Compound; System; Method; Remark; Result
AlCpCl2 adsorbed on Al/Ru-terminated RuAl(110); -; rev-vdW-DF2; an adsorbate's ring lies on the surface, and has nearly left its metal; "shortest bond from adsorbate Al to surface Al 2.60 Å; shortest bond from adsorbate Al to surface Ru 2.61 Å; shortest bond from adsorbate C to surface Ru 2.25 Å; shortest bond from adsorbate Cl to surface Ru 2.62 Å; Al-C bond length within the adsorbate 2.01 Å; longest C-C bond length within the adsorbate 1.53 Å"
Al(dmap) adsorbed on Al-terminated NiAl(100); dmap: 1-dimethylamino-2-propoxide; rev-vdW-DF2; -; "shortest bond from adsorbate Al to surface Al 2.58 Å; shortest bond from adsorbate O to surface Al 1.89 Å; longest C-C bond length within the adsorbate 1.53 Å; Al-O bond length within the adsorbate 1.91 Å; C-O bond length within the adsorbate 1.44 Å; Al-N bond length within the adsorbate 2.08 Å"